Simulation summary

Task: estimate the r²SCAN+rVV10 result for ClO<sub>2</sub>GeF<sub>5</sub> (C222<sub>1</sub>) (remark: has imaginary modes; without LO-TO splitting).
Answer: highest-frequency Γ mode without LO–TO splitting 1367 cm^-1

Q: What does r2SCAN give for Ru<sub>7</sub>Co (P-6m2) (remark: without LO-TO splitting)?
A: The highest-frequency Γ mode without LO–TO splitting is 257 cm^-1.